Mo(cyclo[C(CH2)CHCHCHCHCH])(PhMe) adsorbed on Mo(110) precovered with 9.1 O per nm², 1.75 nm² cell; r2SCAN+rVV10//rev-vdW-DF2 (remark: the same calculation in rev-vdW-DF2 missed its lab check on clean surfaces; an adsorbate's ring lies on the surface, and has nearly left its metal; it binds differently on the clean surface); change in adsorption energy from the clean surface (positive if weaker) 2.49 eV
gaseous Ru(NMe2)2, name: bis(dimethylamido)ruthenium; G0W0@ωB97X-D3(BJ)//ωB97X-D3(BJ) (remark: not checked against measurements); binding energy of occupied level 19 (counted from the highest, with levels of like energy grouped) 27.0 eV
the gas-phase abstraction SiH3N(CH3)2 + Br → SiH3N(CH2)(CH3) + HBr; CCSD(T)//ωB97X-D3(BJ); reaction enthalpy at 298 K 18.2 kJ/mol
baddeleyite (ZrO$_2$), hafnium atom occupying a zirconium lattice site paired with a silicon atom occupying a zirconium lattice site (HfZr–SiZr), charge 0, C1 symmetry, local vibrational mode: the 2nd highest of 3; PBEsol at r2SCAN's lattice (remark: its lab check passed, but had no case like this; the structure may be metastable in r2SCAN; may lie within the host's longitudinal optical band); harmonic wavenumber 823 cm-1
parallel bilayer of GaS in AbbA AbbA stacking, under a vertical pressure of 1 GPa, sites lettered from the bottom, anions in capitals; HSE06-D3(BJ) on r2SCAN+rVV10 geometries (remark: not checked against measurements; sensitive to the layer spacing, which this method didn't relax); energy (enthalpy) relative to AbbA BccB stacking 130.18 meV per unit cell
zinc-blende GaP (F-43m), Si on Ga's site next to Te on P's site, charge +1, spin 1/2, about C3v symmetry, nucleus: P with 4 Ga at 2.36 to 2.37 Å, 5.88 Å from the atom with the most spin, mean of 6 alike; PBEsol on HSE06 geometries (remark: this charge is never the stable one; rough, as it's sensitive to the k-mesh; the isotropic part lacks core polarization; in a test radical the isotropic part was over 25% off the all-electron value); isotropic ³¹P hyperfine coupling a 21.7 MHz; axial ³¹P hyperfine coupling b (A∥ = a + 2b) 1.06 MHz
rutile SnO2 (P42/mnm), Sc on Sn's site, charge +1, spin 1, about C2v symmetry, nucleus: Sn with 6 O at 2.01 to 2.18 Å, 2.18 Å from the atom with the most spin, mean of 2 alike; HSE06 hybrid DFT (remark: the isotropic part lacks core polarization); principal ¹¹⁹Sn hyperfine value (smallest in size) 50.0 MHz; principal ¹¹⁹Sn hyperfine value (middle in size) 53.1 MHz; principal ¹¹⁹Sn hyperfine value (largest in size) 60.0 MHz
reaction Al(CH3CH(CH2)CH3)3I* + Cu* → Al(CH3CH(CH2)CH3)2I* + Cu(CH3CH(CH2)CH3)* on Al/Cu-terminated θ-CuAl2(101); RPBE//rev-vdW-DF2; activation barrier from the separately adsorbed reactants 0.96 eV
α-cristobalite SiO$_2$(101) with 4.9 Q³ silanols/nm², C atom (in C6H18N3V; bonded to 3 H and N; one of 6 alike) of the adsorbed product of the step O-H* + V(NMe2)4 → O-V(NMe2)3* + HNMe2, coverage 0.61 per nm²; PBEsol ΔSCF on r2SCAN+rVV10 geometries (remark: not checked against measurements; the product may have lower forms); core-level C 1s binding-energy shift (relative to C bonded to 4 H in gaseous CH4) 0.06 eV
Ge(100)-p(2×2) (clean, buckled dimers), surface Ge atom (bonded to H and 3 Ge; 0.5 Å below the adsorbate-free surface's top heavy atom) beside the adsorbed product of the step H2O → OH* + H* (H2O dissociates at a bond to H), coverage 0.78 per nm²; r2SCAN on r2SCAN+rVV10 geometries (remark: the product may have lower forms); Bader charge of Ge (ground state) 0.27 e; Bader charge of Ge (with the core hole, counting its charge) -0.03 e
GaN, boron atom occupying a gallium lattice site paired with beryllium in an interstitial position (B$_{\mathrm{Ga}}$–Be$_{\mathrm{i}}$), charge 0, C1 but nearly Cs symmetry, local vibrational mode: the 2nd highest of 13; r2SCAN meta-GGA; share of the mode's kinetic energy (on the defect's B) 0.64; share of the mode's kinetic energy (on an N 1.52 Å from the defect's B, the higher in share of 2 such) 0.16; share of the mode's kinetic energy (on an N 1.52 Å from the defect's B, the lower in share of 2 such) 0.15; angle of the motion from the c axis (for the defect's B) 90 degrees
Si (Fd-3m) with In on 0.781% of the Si sites (3.9×10²⁰ cm⁻³), periodic array of neutral dopants, at the undoped r2SCAN lattice, no spin-orbit coupling; r2SCAN meta-GGA (remark: the same calculation in HSE06 missed its lab check); optical effective mass of the holes 0.383 m_e; unscreened plasma energy 1.18 eV
monoclinic HfO$_2$ (P2$_1$/c), niobium atom occupying a hafnium lattice site paired with a tin atom occupying a hafnium lattice site (NbHf–SnHf), charge 0, spin 1/2, about C1 symmetry, nucleus: O with 1 Nb at 1.98 Å, 1 Hf at 2.09 Å and 1 Sn at 2.12 Å, 1.98 Å from the atom with the most spin; r2SCAN on HSE06 geometries (remark: the sign means little, as η is near 1); quadrupole coupling eQVzz/h of ¹⁷O -1.32 MHz
amorphous InGaZnO4 of low density (5.24 g/cm³), O atom (neighbours In at 1.97 Å (which has 4 O), Zn at 2.01 Å (4 O), In at 2.07 Å (5 O)), defect-free, quenched sample 7, 1 eV broadening, energy scale calibrated to ZnO's measured peak; r2SCAN with a full core hole (remark: not checked against measurements; a learned potential made the glass); peak cross-section of the O K-edge absorption (1st of 3 peaks) 0.70 Mb; peak cross-section of the O K-edge absorption (2nd of 3 peaks) 0.77 Mb; peak cross-section of the O K-edge absorption (3rd of 3 peaks) 0.47 Mb
4H-SiC, arsenic atom occupying a silicon lattice site paired with a chlorine atom occupying a carbon lattice site (AsSi–ClC), on the hexagonal site of C and the hexagonal site of Si, net spin 0 μB at charge 0 and 1 μB at charge -1; r2SCAN meta-GGA (remark: a lower electronic state was found; depends on the cell's size; one charge would lose its carrier to a band; such energies were too low in their lab check); vertical photoionization energy (electron release from charge -1) 0.55 eV; vertical emission energy if radiative (hole capture at charge -1) 2.06 eV
ZnO, indium atom occupying a zinc lattice site paired with a sodium atom occupying a zinc lattice site (InZn–NaZn), charge 0, Cs symmetry, atom: the defect's Na, with 4 O as neighbours; r2SCAN meta-GGA; single-atom (Einstein) wavenumber (stiffest axis, with all other atoms held) 309 cm-1; single-atom (Einstein) wavenumber (middle axis, with all other atoms held) 299 cm-1; single-atom (Einstein) wavenumber (softest axis, with all other atoms held) 260 cm-1
amorphous InZnO_x (In/Zn = 5/1), In atom (bonded to 6 O at 2.10 to 2.42 Å), defect-free, quenched sample 3; HSE06 on r2SCAN geometries (remark: such values missed their lab check, which had only other elements; a learned potential made the glass; the sign means little, as η is near 1); quadrupole coupling C_Q of ¹¹⁵In 114 MHz
Ge dangling bond back-bonded to three Ge atoms near the HfO$_2$/Ge(001) interface, 0.7 Å into the Ge from interface 2, the lower (001) face of Ge against HfO2, total charge 0, reaction: Ge-H + H′2 → Ge-H′ + HH′; HISS + transition-state theory with a kT/h prefactor (remark: one path at one site in one model; an end point may not be fully relaxed; more than one step, with one saddle converged; not checked against measurements); log10 of the zero-point-corrected reverse rate per second (at 125 °C) -5.2; log10 of the zero-point-corrected reverse rate per second (at 400 °C) 2.4
1T-HfS2 (P-3m1), interstitial Pd; r2SCAN+rVV10; Bader charge of the Pd atom (defect charge +1) 0.40 e; Bader charge of the Pd atom (defect charge 0) 0.07 e
substitutional zinc (Zn_Al) near the interface in an amorphous Al$_2$O$_3$-on-InGaZnO$_4$ stack, both layers amorphous, 0.0 Å into the amorphous InGaZnO4 from interface 1, at a site bonded to 5 O; HSE06 hybrid DFT (remark: one site in one model); net spin moment (charge state -1) 0.00 μB; length of the Zn atom's shortest bond, to O (charge state -1) 1.890 Å; intrinsic atomic orbital (IAO) charge of the Zn atom (charge state -1) 1.55 e
the reaction CH3NHCH2CH2N(CH3)CH3* → CH3N(CH3)CH2CH2NCH3* + H* on Al-terminated NiAl(100); r2SCAN+rVV10//rev-vdW-DF2 (remark: not checked against measurements); reaction energy (each species adsorbed separately) -0.79 eV
polar o-ZrO$_2$ co-doped on the cation sublattice with Mg (6.25%) and W (6.25%), stress-free, one quasi-random Zr28Mg2W2O64 cell, uniform polarization reversal through the tetragonal structure; DFT (PBEsol) (remark: the same calculation in r2SCAN+rVV10 missed its lab check; real films switch at far lower fields); intrinsic coercive field from the path's steepest slope (forward) 8.0 MV/cm; intrinsic coercive field from the path's steepest slope (backward) 8.4 MV/cm
aqueous [AsO$_2$(C$_6$H$_4$O$_2$)]³⁻ ion, trigonal pyramidal, singlet, ligand bound by 1 phenolic O; ligand, in any protonation state: catecholate; B3LYP-D4/C-PCM with no outer waters; highest harmonic wavenumber 3179 cm-1
monoclinic (P21/c) Hf0.5Zr0.5O2 with Sr on 3.12% of the cation sites and W on 3.12% of the cation sites, stress-free, one quasi-random Hf15Zr15SrWO64 cell; r2SCAN+rVV10; mean static permittivity (at fixed strain) 19.4; lowest principal static permittivity (at fixed strain) 15.7; middle principal static permittivity (at fixed strain) 20.4; highest principal static permittivity (at fixed strain) 22.0